Simulation summary

HSE06 on r2SCAN+rVV10 geometries gives tetragonal P42/nmc ZrO2 co-doped with Sc on 6.25% of cation sites and Cl on 3.12% of anion sites (no applied stress, one SQS realization with cell contents Zr30Sc2O62Cl2) (remark: not checked against measurements; the tetragonal cell is distorted, and is tetragonal only on average) a calculated band gap (counting any defect levels) of 5.19 eV. HSE06 on r2SCAN+rVV10 geometries predicts that a bilayer of GaSe-type GaInS2 (S-In-Ga-S from the bottom) on SnS2 in AbC AccA stacking (anion positions in capital letters, lowest plane first, strained to remove the lattice mismatch) (remark: not checked against measurements) has a calculated band gap of 2.08 eV. HSE06 on r2SCAN+rVV10 geometries gives anatase-phase TiO2 with vanadium substituting for 4 of the titanium atoms and 1 titanium vacancy in 12 formula units (lowest-energy configuration found, zero stress, space group P1) (remark: not checked against measurements) a calculated band gap of 3.25 eV. DFT (LDA) predicts that antipolar orthorhombic (Pbca) HfO2 (clamped to the polar phase's (101) plane at +3% biaxial strain, in its own lowest orientation) (remark: not checked against measurements) has a calculated band gap of 4.11 eV. r2SCAN+rVV10 gives Hf0.5Zr0.5O2 in the centrosymmetric orthorhombic Pbcn structure with scandium substituting for 6.25% of the cations and hydrogen for 3.12% of the anions (no applied stress, one SQS realization with cell contents Hf15Zr15Sc2O62H2) (remark: not checked against measurements) a calculated band gap (counting any defect levels) of 4.88 eV.